{"compound": "β-silicon carbide", "system": "C-site B (BC), 3C polytype, charge 0, spin 1/2, about C1 symmetry, nucleus: C with 4 Si at 1.88 to 1.90 Å, 3.12 Å from the atom with the most spin", "method": "PBEsol on HSE06 geometries", "isotropic ¹³C hyperfine coupling a [MHz]": 8.17, "axial ¹³C hyperfine coupling b (A∥ = a + 2b) [MHz]": 5.75, "net spin on the atom (in its Voronoi cell) [electrons]": 0.054}
{"compound": "cubic diamond (carbon)", "system": "F on a lattice site (FC), charge 0, spin 3/2, about C3v symmetry, nucleus: C with 4 C at 1.47 to 1.55 Å, 1.47 Å from the atom with the most spin, mean of 3 alike", "method": "PBEsol on HSE06 geometries", "remark": "a state with opposed spins is lower; not HSE06's ground state", "isotropic ¹³C hyperfine coupling a [MHz]": -8.09, "axial ¹³C hyperfine coupling b (A∥ = a + 2b) [MHz]": 0.62, "net spin on the atom (in its Voronoi cell) [electrons]": 0.008}